KMnOF3 (Pbam) by r2SCAN → net magnetic moment 0.50 μB/atom
rhombohedral Mn2Te3 (R-3c, #167) by PBEsol → net magnetic moment 0.00 μB/atom
rhombohedral SnMn2CoO6 (R3, #146) by LDA → net magnetic moment 0.90 μB/atom
Co2AgCu (P-6m2) by PBE (remark: doubtful) → net magnetic moment 0.85 μB/atom
Li3Ni11As7 (Pm) by PBE → net magnetic moment 0.00 μB/atom
hexagonal MnTaB4 (P6_3mc, #186), spin-polarized, FM by PBE → net magnetic moment 0.23 μB/atom
hexagonal NiCu (P-6m2, #187), at 2.5 GPa by r2SCAN (remark: doubtful) → net magnetic moment 0.17 μB/atom
Pb2HfRuO6 (Fm-3m) by PBE → net magnetic moment 0.20 μB/atom
tetragonal Pb2Al2MnRe (P-4m2, #115) by PBEsol → net magnetic moment 0.46 μB/atom
monoclinic CoFe3B4 (Pm, #6), +3% axial strain in the [010] direction by TPSS → net magnetic moment 0.45 μB/atom
cubic NiVSi (F-43m, #216) by LDA → net magnetic moment 0.27 μB/atom
orthorhombic PtFe2Mn (Pmm2, #25) by LDA → net magnetic moment 2.24 μB/atom